DFT results

| compound | space group | case | functional | result |
|---|---|---|---|---|
| Al2S2Te | I41md | - | WC | cell volume per atom 24.9 Å^3/atom |
| antiperovskite BiMg3N | - | at p = 10 GPa | r2SCAN50 | computed E_gap 3.91 eV |